First-principles data

## double perovskite Sr2LuBiO6
HSE06 results
calculated gap between the highest occupied and lowest unoccupied levels: 3.594 eV

## TaNiGa in P-6m2, (11-20) surface, 10.3 Å film
r²SCAN results
density of states N(E) averaged over approximately E_F ± 0.2 eV: 0.773 states/eV per atom

## Mg3Pd4Sb in #166, neutral Sb vacancy (VSb), 32-atom simulation cell, with respect to the elemental phases
HSE06 results
remark: doubtful: it includes the strain energy of another functional's geometry
formation enthalpy: 2.5 eV

## Hf2TaNbO8 (100) in #35, 10.2-Å-thick slab
HSE12s results
remark: doubtful: a label or description may not fit the structure that was computed
density of states N(E) averaged over approximately E_F ± 0.2 eV: 0.192 states/eV per atom

## Zr2VCo3 (10-10) in #194, 4.3-Å-thick slab
PBEsol results
surface energy: 2.5 J/m²

## Nb4Au in C2/m, (001) surface, 21.7 Å film
r²SCAN+rVV10 results
work function: 3.7 eV

## AsSBr in #11
HSE06+D3 results
a: 6.290 angstrom
b lattice parameter: 3.711 angstrom
length of lattice vector c: 6.729 angstrom
density: 3.952 g/cm³
average nearest-neighbor distance ⟨d_NN⟩: 2.430 angstrom
conventional unit-cell parameter β: 90.81 deg

## Cu3InO6 in C2/m, Au substituting for Cu (4-fold site), 1 in 9
PBEsol+DMFT results
largest paramagnetic-state d-shell local moment at long times: 0.449 μ_B
instantaneous d-shell moment (maximum over sites): 1.014 μ_B

## SrCrMn2F8 (100) in #65, 10.5-Å-thick slab
r²SCAN+rVV10 results
remark: not the ground state
calculated bandgap energy: 0.7 eV

## CoNiCu in #99, neutral Co antisite on the Ni site (CoNi) (next to 4 Cu and 8 Ni), simulation box of 54 atoms
PBEsol results
remark: doubtful
total magnetization of the cell: 40.97 μ_B

## Zn2GeO4 in R-3, neutral Ge vacancy, 42-atom cell, from the pure elements
r²SCAN results
formation enthalpy: 10.2 eV

## V5Ru6Zn in Cmmm, (010) surface, 18.9 Å film
r²SCAN+SOC results
surface energy: 2.8 J/m²

## Y3NiGa3Sn2 (10-10) in #189, 12.4-Å-thick slab
HSE03 results
calculated bandgap energy: 0.0 eV

## ScNb2O6 (001) in #14, 11.3-Å-thick slab
r²SCAN results
IP: 5.0 eV

## Nb5Ir4Rh (101) in #123, 11.2-Å-thick slab
PET-MAD-S 1.6 (machine-learned potential) results
surface energy: 2.9 J/m²

## Cu4ZrS4 (001) in #121, 21.4-Å-thick slab
HSE06 results
surface energy: 0.2 J/m²

## Zn3Mo2O9 in #11, Cd at the Zn position (CdZn) (site 3 of 3), site fraction 1/6
B1WC results
calculated width of the largest electronic gap close to E_F: 4.358 eV
calculated gap between the highest occupied and lowest unoccupied levels: 4.358 eV

## MgIr3 in I4/mmm, neutral Mg vacancy, 32-atom cell
PBEsol results
density of states N(E) averaged over approximately E_F ± 0.4 eV: 0.753 states/eV per atom

## Rb4ZnP2 in #166
rSCAN results
remark: doubtful: it includes the strain energy of another functional's geometry
ΔH_f: -0.5 eV atom⁻¹

## CoNi3GeSi3 in #25, Au at the Ni position (AuNi) (10-fold site), site fraction 1/12
r²SCAN+rVV10 results
density of states N(E) averaged over approximately E_F ± 0.4 eV: 0.194 states/eV per atom

## YScSi in #139
HSE06 results
remark: doubtful: it includes the strain energy of another functional's geometry
ΔH_f: -0.8 eV atom⁻¹

## Ba2FeTaO6 in #225, neutral Fe antisite on the Ta site (FeTa), simulation box of 40 atoms
r²SCAN results
remark: not the ground state
calculated width of the largest electronic gap close to E_F: 0.588 eV
calculated gap between the highest occupied and lowest unoccupied levels: 0.588 eV

## In5Al3As8 in #8, neutral In vacancy (VIn) (site 4 of 5), 32-atom simulation cell, with respect to the elemental phases
r²SCAN results
remark: doubtful: it includes the strain energy of another functional's geometry
formation enthalpy: 3.9 eV

## Mn3Ga in #11, Ge at the Ga position (GeGa), site fraction 1/8
PBEsol results
remark: doubtful
ΔE_sub: -0.2 eV

## V3Ru3Ga2 in #160
HSE06 results
calculated bandgap energy: 0.0 eV

## TaWN in #129, Nb at the Ta position (NbTa), site fraction 1/8
PET-MAD-S 1.6 (machine-learned potential) results
ΔE_sub: -0.2 eV

## Sc5Ni4Zn (110) in #123, 8.9-Å-thick slab
HSE06 results
remark: doubtful: it includes the strain energy of another functional's geometry
surface energy: 1.3 J/m²

## cubic perovskite BaNbO3 in #221, Rb at the Ba position (RbBa), site fraction 1/8
PBEsol results
remark: doubtful
ΔE_sub: 1.3 eV

## PdAl4Si (11-20) in #166, 8.5-Å-thick slab
mTASK results
work function: 4.2 eV

## beta-MgMoO4 in C2/m, Bi substituting for Mo (site 1 of 2), 1 in 4
mBJ results
total magnetization of the cell: 1 μ_B
largest atomic spin magnetic moment: 0.522 μ_B

## HfZrSe2Te2 in P-3m1, Bi substituting for Se (next to 3 Hf), 1 in 16
PET-MAD-S 1.6 (machine-learned potential) results
remark: doubtful: it includes the strain energy of another functional's geometry
ΔE_sub: 3.0 eV

## wolframite-type ScNbO4 in P2/c, Re substituting for Nb, 12.5% Re
HISS results
calculated gap between the highest occupied and lowest unoccupied levels: 2.790 eV
total magnetization of the cell: 2 μ_B
largest atomic spin magnetic moment: 1.087 μ_B